DFT results

K3Li(SeO4)2 (P-3m1) by r2SCAN meta-GGA => heat of formation -1.53 eV/atom
Sc2Zn3Al3 (No. 38) by r2SCAN meta-GGA => average QTAIM charge of Sc 1.37 e, average QTAIM charge of Zn -0.68 e, average QTAIM charge of Al -0.24 e
orthorhombic bixbyite manganese(III) oxide by HSE06 hybrid DFT => theoretical minimum direct energy gap 1.55 eV; vs experiment: Mn2O3 (ζ, perovskite, P-1): band gap 0.45 eV (direct)
Ta7Ir6 (No. 166) by r2SCAN meta-GGA => avg. Im ε_inter for λ from 800 to 2500 nm 53